Computed values

1. pseudomorphic Pd film on Ag(100): RPBE (remark: the same calculation in r2SCAN+rVV10 missed its lab check on wetting) adsorption energy per atom of the first monolayer, free-atom reference (positive = exothermic) 2.82 eV, first-monolayer subsurface energy relative to the surface overlayer, per atom (negative if burial is favoured) -0.42 eV
2. pseudomorphic V on Rh(110): PBEsol (remark: the same calculation in r2SCAN+rVV10 missed its lab check on wetting; the program warned about an electronic state) adsorption energy per atom of the first monolayer, free-atom reference (positive = exothermic) 6.68 eV